DFT results

## bixbyite In2O3, defect pair of a N substitutional on O and a Mg substitutional on In, charge +2, spin 1, on the In site with 6 O at a mean 2.19 Å, about C1 symmetry, nucleus: In with 5 O at 2.10 to 2.18 Å and 1 N at 2.51 Å, 2.51 Å from the atom with the most spin
HSE06 results
¹¹⁵In nuclear quadrupole coupling constant: 200 MHz
nuclear quadrupole coupling asymmetry η: 0.26
spin density integrated over the atom's Voronoi cell: 0.018 electrons
local p-channel spin population (PAW-sphere projection): 0.006 electrons
d-projected spin magnetization within the atom's PAW sphere: 0.009 electrons